First-principles data

Task: estimate the r2SCAN result for Cu3Au2 (space group Immm).
Answer: unscreened plasma energy of free electrons 7.72 eV, least unscreened plasma energy over polarisations 7.54 eV, plasmonic quality −ε1/ε2 at 633 nm 1.1, sunlight absorbed by an opaque piece 22 %, daylight through a 10 nm film 37 % and width of hyperbolic range 0.00 eV